Q: What does r2SCAN on r2SCAN+rVV10 geometries give for a surface Hf atom (bonded to 6 O, and to F of the adsorbate; 1.0 Å below the adsorbate-free surface's top heavy atom; Hf-O 2.00 to 2.36 Å, Hf-adsorbate F 1.97 Å) beside reacted NF3 (split into NO (with O from the slab, on O) and 3 × F (on Hf)) on hydroxylated monoclinic HfO$_{2}$ (001) facet with 7.6 μ-OH groups per nm² (coverage = 0.95/nm2) (remark: other products may be lower)?
A: The Bader atomic charge q(Hf) in the electronic ground state is 2.67 e and the net Bader charge of the core-ionized hafnium atom, core-hole charge included is 2.85 e.